First-principles data

When potassium cerium bismuth telluride (K2CeBiTe4) [P2/m, #10] is calculated with r2SCAN+rVV10, the magnetization M is 0.00 μ_B/atom.